Computed values

Task: estimate the r²SCAN result for cotunnite (PbCl2) (Pnma).
Answer: shear modulus 11 GPa and modulus of elasticity in tension 28 GPa
Experiment gives it a shear modulus of 10.24 GPa (orthorhombic, 298 K, Hill average of single-crystal constants, Brillouin scattering elastic constants).

Task: estimate the r²SCAN+rVV10 result for TlAg2AlS4 (I-4).
Answer: average volume per atom 23.0 Å^3/atom